HSE06+D3(BJ) predicts that OsO2F4 [P61] (+0.5% biaxial strain in the (0001) plane) (remark: without LO-TO splitting) has a highest zone-center phonon of 1072 cm-1.